compound & space group & system & theory & remark & result & observed \\
\hline
LiTiPtGa & F$\bar{4}$3m & - & TM & - & onset energy of strong light absorption (abs. coeff. 10/μm) 1.633 eV; power reflection coefficient at 589 nm 65.75 %; refractive index at a wavelength of 589 nm 5.128; optical extinction coefficient at a wavelength of 589 nm 4.726; refractive index at a wavelength of 193 nm 1.061; optical extinction coefficient at a wavelength of 193 nm 2.601 & - \\
CaZnCdWO$_6$ & R3 & - & DFT-PBEsol & doubtful: two programs disagree under PBEsol & onset energy of strong light absorption (abs. coeff. 10/μm) 3.078 eV & - \\
CaSnO$_2$ & Pmmn & - & DFT-HSE06 & - & onset energy of strong light absorption (abs. coeff. 10/μm) 1.326 eV; power reflection coefficient at 589 nm 8.855 %; refractive index at a wavelength of 589 nm 1.156; optical extinction coefficient at a wavelength of 589 nm 0.652; refractive index at a wavelength of 193 nm 2.125; optical extinction coefficient at a wavelength of 193 nm 0.924 & - \\
La$_2$PbI$_2$ & R$\bar{3}$m & +0.5% biaxial strain in the (001) plane & GW (G0W0 from r2SCAN) & - & onset energy of strong light absorption (abs. coeff. 10/μm) 0.998 eV; power reflection coefficient at 589 nm 25.89 %; refractive index at a wavelength of 589 nm 2.478; optical extinction coefficient at a wavelength of 589 nm 1.130; refractive index at a wavelength of 193 nm 1.640; optical extinction coefficient at a wavelength of 193 nm 1.700 & - \\
magnesium dicarbide (MgC$_2$) & P4$_2$/mnm & -0.8% biaxial strain in the (001) plane & DFT-HSE06 & - & onset energy of strong light absorption (abs. coeff. 10/μm) 5.849 eV; power reflection coefficient at 589 nm 11.55 %; refractive index at a wavelength of 589 nm 2.029; optical extinction coefficient at a wavelength of 589 nm 0.000; refractive index at a wavelength of 193 nm 2.972; optical extinction coefficient at a wavelength of 193 nm 1.165 & - \\
Sr$_3$MoO$_6$ & C2/m & - & DFT-PBEsol & - & onset energy of strong light absorption (abs. coeff. 10/μm) 2.851 eV; power reflection coefficient at 589 nm 17.52 %; refractive index at a wavelength of 589 nm 2.440; optical extinction coefficient at a wavelength of 589 nm 0.000; refractive index at a wavelength of 193 nm 2.424; optical extinction coefficient at a wavelength of 193 nm 0.378 & - \\
Ag$_2$Bi$_2$ZrO$_4$Se$_2$ & I4/mmm & +1.5% biaxial strain in the (001) plane, other dimensions held & DFT-HSE06 & - & onset energy of strong light absorption (abs. coeff. 10/μm) 2.244 eV; power reflection coefficient at 589 nm 33.19 %; refractive index at a wavelength of 589 nm 3.693; refractive index at a wavelength of 193 nm 1.868; optical extinction coefficient at a wavelength of 193 nm 1.834 & - \\
RhAsS & Pmn2$_1$ & on the lattice of CoAsS & DFT-HSE06 & - & onset energy of strong light absorption (abs. coeff. 10/μm) 2.161 eV; power reflection coefficient at 589 nm 40.67 %; refractive index at a wavelength of 589 nm 4.481; optical extinction coefficient at a wavelength of 589 nm 0.410; refractive index at a wavelength of 193 nm 2.269; optical extinction coefficient at a wavelength of 193 nm 2.533 & - \\
LuAlB2O6 & R-3 & - & DFT-r2SCAN & - & onset energy of strong light absorption (abs. coeff. 10/μm) 7.040 eV; power reflection coefficient at 589 nm 8.170 %; refractive index at a wavelength of 589 nm 1.800; optical extinction coefficient at a wavelength of 589 nm 0.000; refractive index at a wavelength of 193 nm 2.164; optical extinction coefficient at a wavelength of 193 nm 0.005 & - \\
Y$_2$Ga$_4$AlInN$_8$ & Amm2 & - & DFT-r2SCAN & - & onset energy of strong light absorption (abs. coeff. 10/μm) 3.292 eV; power reflection coefficient at 589 nm 22.17 %; refractive index at a wavelength of 589 nm 2.773; optical extinction coefficient at a wavelength of 589 nm 0.127; refractive index at a wavelength of 193 nm 2.329; optical extinction coefficient at a wavelength of 193 nm 1.644 & - \\
AgBC4N4 & P-43m & - & HSE12 & - & onset energy of strong light absorption (abs. coeff. 10/μm) 6.587 eV; power reflection coefficient at 589 nm 4.857 %; refractive index at a wavelength of 589 nm 1.565; optical extinction coefficient at a wavelength of 589 nm 0.000; refractive index at a wavelength of 193 nm 2.068; optical extinction coefficient at a wavelength of 193 nm 0.003 & - \\
chalcopyrite AISe & I$\bar{4}$2d & - & GW (G0W0 from HSE06) & - & onset energy of strong light absorption (abs. coeff. 10/μm) 2.304 eV; power reflection coefficient at 589 nm 24.02 %; refractive index at a wavelength of 589 nm 2.867; optical extinction coefficient at a wavelength of 589 nm 0.374; refractive index at a wavelength of 193 nm 2.268; optical extinction coefficient at a wavelength of 193 nm 1.466 & refractive index 2.62 (chalcopyrite, at 10600 nm) \\